B1 Ir1 Ru2 Zr1 (P4/mmm)
functional: r²SCAN
shear modulus G: 163 GPa
E-modulus: 406 GPa
Poisson ratio (ν): 0.24
D$_{calc}$: 11.9 g/cm3
inverse volume compressibility: 264 GPa
elastic anisotropy index Aᵁ: 0.25

Ba1 Na2 O6 Si2 (P2$_1$)
functional: r²SCAN
shear modulus G: 30.5 GPa
E-modulus: 78.7 GPa
Poisson ratio (ν): 0.29
D$_{calc}$: 3.60 g/cm3
inverse volume compressibility: 61.1 GPa
elastic anisotropy index Aᵁ: 0.68

Al1 Cl6 Na1 Rb2 (Fm$\bar{3}$m)
functional: r2SCAN+rVV10
shear modulus G: 16.9 GPa
E-modulus: 42.4 GPa
Poisson ratio (ν): 0.25
D$_{calc}$: 2.86 g/cm3
inverse volume compressibility: 28.6 GPa
elastic anisotropy index Aᵁ: 0.15

B4 Co4 Y1 (P4$_2$/nmc)
functional: r²SCAN
shear modulus G: 117 GPa
E-modulus: 302 GPa
Poisson ratio (ν): 0.29
D$_{calc}$: 7.07 g/cm3
inverse volume compressibility: 235 GPa
elastic anisotropy index Aᵁ: 0.64

Ag1 Ba2 Cu3 Sb4 (P$\bar{4}$m2)
functional: r2SCAN+rVV10
shear modulus G: 29.5 GPa
E-modulus: 77.0 GPa
Poisson ratio (ν): 0.30
D$_{calc}$: 7.31 g/cm3
inverse volume compressibility: 65.4 GPa
elastic anisotropy index Aᵁ: 0.24

Nd1 Ni2 Si2 (I4/mmm)
functional: r²SCAN
shear modulus G: 75.3 GPa
E-modulus: 191 GPa
Poisson ratio (ν): 0.27
D$_{calc}$: 6.76 g/cm3
inverse volume compressibility: 136 GPa
elastic anisotropy index Aᵁ: 0.23

Cu3 Mg1 Sr3 (Cmcm)
functional: r²SCAN
shear modulus G: 15.4 GPa
E-modulus: 39.7 GPa
Poisson ratio (ν): 0.29
D$_{calc}$: 4.20 g/cm3
inverse volume compressibility: 31.6 GPa
elastic anisotropy index Aᵁ: 0.47

Ho1 Na1 S2 (R$\bar{3}$m)
functional: r²SCAN
shear modulus G: 34.6 GPa
E-modulus: 84.6 GPa
Poisson ratio (ν): 0.22
D$_{calc}$: 4.69 g/cm3
inverse volume compressibility: 49.4 GPa
elastic anisotropy index Aᵁ: 0.41

Au3 Sr2 Zn2 (Cmcm)
functional: r²SCAN
shear modulus G: 19.8 GPa
E-modulus: 53.7 GPa
Poisson ratio (ν): 0.36
D$_{calc}$: 9.19 g/cm3
inverse volume compressibility: 62.7 GPa
elastic anisotropy index Aᵁ: 1.5

Eu1 H4 Mg1 Ni1 (P2$_1$3)
functional: r²SCAN
shear modulus G: 33.7 GPa
E-modulus: 83.8 GPa
Poisson ratio (ν): 0.24
D$_{calc}$: 5.09 g/cm3
inverse volume compressibility: 54.3 GPa
elastic anisotropy index Aᵁ: 0.04

cobalt hydrogencyanamide (Pnnm)
functional: r²SCAN
shear modulus G: 15.7 GPa
E-modulus: 40.9 GPa
Poisson ratio (ν): 0.31
D$_{calc}$: 2.53 g/cm3
inverse volume compressibility: 34.7 GPa
elastic anisotropy index Aᵁ: 8.8

La2HfN2Te2 (I4/mmm)
functional: r²SCAN
shear modulus G: 47.3 GPa
E-modulus: 112 GPa
Poisson ratio (ν): 0.19
D$_{calc}$: 7.66 g/cm3
inverse volume compressibility: 35.2 GPa
elastic anisotropy index Aᵁ: 4.0

V5Se8 (C2/m)
functional: r²SCAN
shear modulus G: 43.1 GPa
E-modulus: 105 GPa
Poisson ratio (ν): 0.22
D$_{calc}$: 5.59 g/cm3
inverse volume compressibility: 62.6 GPa
elastic anisotropy index Aᵁ: 0.20

Au4 Ca1 Hf1 (P4/mmm)
functional: r²SCAN
shear modulus G: 40.7 GPa
E-modulus: 109 GPa
Poisson ratio (ν): 0.34
D$_{calc}$: 14.3 g/cm3
inverse volume compressibility: 113 GPa
elastic anisotropy index Aᵁ: 1.5

Bi1 C1 Mg2 Y1 (P4/mmm)
functional: r²SCAN
shear modulus G: 62.6 GPa
E-modulus: 148 GPa
Poisson ratio (ν): 0.18
D$_{calc}$: 5.90 g/cm3
inverse volume compressibility: 78.0 GPa
elastic anisotropy index Aᵁ: 0.20

C1 F1 K1 O3 Zn1 (P$\bar{6}$c2)
functional: r²SCAN
shear modulus G: 22.9 GPa
E-modulus: 61.3 GPa
Poisson ratio (ν): 0.34
D$_{calc}$: 3.36 g/cm3
inverse volume compressibility: 62.1 GPa
elastic anisotropy index Aᵁ: 0.46

Mg2Ir (I4/mmm)
functional: r²SCAN
shear modulus G: 55.1 GPa
E-modulus: 136 GPa
Poisson ratio (ν): 0.23
D$_{calc}$: 8.07 g/cm3
inverse volume compressibility: 72.3 GPa
elastic anisotropy index Aᵁ: 2.8

La2MoO4(SeO3)2 (P-1)
functional: r²SCAN
shear modulus G: 32.4 GPa
E-modulus: 83.1 GPa
Poisson ratio (ν): 0.28
D$_{calc}$: 5.01 g/cm3
inverse volume compressibility: 62.2 GPa
elastic anisotropy index Aᵁ: 0.55

BaLaMn2S5 (P4/mmm)
functional: r²SCAN
shear modulus G: 25.2 GPa
E-modulus: 66.6 GPa
Poisson ratio (ν): 0.32
D$_{calc}$: 4.38 g/cm3
inverse volume compressibility: 59.3 GPa
elastic anisotropy index Aᵁ: 1.4

Ag1 Ca2 N1 Sr1 (P4/mmm)
functional: r2SCAN+rVV10
shear modulus G: 27.3 GPa
E-modulus: 69.2 GPa
Poisson ratio (ν): 0.27
D$_{calc}$: 3.93 g/cm3
inverse volume compressibility: 49.3 GPa
elastic anisotropy index Aᵁ: 0.34

Cu1 O4 Tc1 (Cmcm)
functional: r²SCAN
shear modulus G: 20.9 GPa
E-modulus: 54.0 GPa
Poisson ratio (ν): 0.29
D$_{calc}$: 4.79 g/cm3
inverse volume compressibility: 38.6 GPa
elastic anisotropy index Aᵁ: 1.4

Mo4Ru (C2/m)
functional: r²SCAN
shear modulus G: 113 GPa
E-modulus: 299 GPa
Poisson ratio (ν): 0.32
D$_{calc}$: 10.6 g/cm3
inverse volume compressibility: 276 GPa
elastic anisotropy index Aᵁ: 0.44

K2 Te2 Zn1 (Ibam)
functional: r2SCAN+rVV10
shear modulus G: 9.2 GPa
E-modulus: 24.0 GPa
Poisson ratio (ν): 0.31
D$_{calc}$: 3.81 g/cm3
inverse volume compressibility: 20.8 GPa
elastic anisotropy index Aᵁ: 1.2

Mg15Zr (P-6m2)
functional: r²SCAN
shear modulus G: 22.4 GPa
E-modulus: 57.3 GPa
Poisson ratio (ν): 0.28
D$_{calc}$: 2.10 g/cm3
inverse volume compressibility: 43.1 GPa
elastic anisotropy index Aᵁ: 0.50